First-principles data

compound & system & theory & remark & core-level Mo 3d5/2 binding energy (from the Fermi level, calibrated to one measured line) [eV] & core-level Mo 3d5/2 binding-energy shift (relative to the substrate's own line) [eV] \\
\hline
pristine molybdenum (110) substrate & surface Mo atom (bonded to 10 Mo, and to O of the adsorbate; 0.1 Å above the adsorbate-free surface's top heavy atom) beside intact adsorbed H2O, surface coverage 0.89 nm⁻² & PBEsol ΔSCF on r2SCAN+rVV10 geometries & at best metastable, as a reacted form is lower & 227.87 & -0.03 \\